Computed values

Compound  Space group  System  Theory  Remark  Surface energy [J/m²]
PtTl2  P63/mmc  (21-30) surface  r2SCAN  perhaps lowered by a distortion  0.24
triclinic MoAs2S(102) surface  P-1, #2  -  r2SCAN  -  0.49
SrLa2IrO6  P21/c  (001) surface  r2SCAN  perhaps lowered by a distortion  1.04
trigonal Al2TaS6(0001) surface  P-31m, #162  -  r2SCAN+D4  -  0.15
tetragonal K3Al12O4N10(001) surface  P-42m, #111  -  r2SCAN+rVV10  -  0.07
Ni2Si3P3  R-3  (02-21) surface, no spin  r2SCAN  -  1.03
trigonal Sc3Fe5Co(10-13) surface  P-3m1, #164  -  r2SCAN  -  2.24
wurtzite-derived Zn3WN4(110) surface  -  -  r2SCAN  -  1.03
orthorhombic Mo3Sb2O12(110) surface  Pbcn, #60  -  r2SCAN  -  0.27
triclinic LiCu5Mg3Zn4Al4Se16(100) surface  P1, #1  -  r2SCAN  may be polar  0.47
monoclinic Na3SbO(20-1) surface  Cm, #8  -  r2SCAN+rVV10  may be polar  0.44
CsBiTe2  P63/mmc  (20-21) surface  r2SCAN+rVV10  -  0.36
YPd5Hg2  I4/mmm  (101) surface  LDA  -  1.58
GaHfO3  P-31m  (10-12) surface  r2SCAN  -  1.13
YThCu6Be4  P6/mmm  (11-22) surface  r2SCAN  -  1.64
hexagonal Ta3C2(20-23) surface  P63mc, #186  -  r2SCAN  -  2.89